Calculated properties

film of rhombohedral Bi3Se4 (0001) on fcc Cu (111), coincidence cell 2 by r²SCAN+rVV10 => work of separation W_sep 1.33 J/m^2, shortest film–substrate distance 2.37 Å, work function of the film minus that of the substrate -0.121 eV